DFT results

We ran r2SCAN on the (010) surface of Rb2MnTe2 in Ibam and found that its ionization potential is 3.65 eV.
When Ba7Al4Ge9 in Fmm2, #42 is calculated with r2SCAN, the shear modulus is 29 GPa and the Young's modulus is 71 GPa.